First-principles data

When MgPd2Ga (P4/mmm) is calculated with PBEsol (remark: without LO-TO splitting), the highest phonon wavenumber at q = 0 (without LO–TO splitting) is 293 cm⁻¹.

We ran TPSSh on TiSiC2 (P-4m2) (at 5 GPa) and found that its calculated Eg (direct) is 1.217 eV.

When Sc2GaAl2N5 (R-3m) (on the lattice of Sc2InAl2N5) is calculated with HSE06, the calculated E_gap is 1.80 eV.

When As2Cd2Ra (P-3m1) is calculated with HSE06, the calculated Eg (direct) is 0.647 eV and the hole conductivity effective mass (directional harmonic mean) is 0.115 m_0.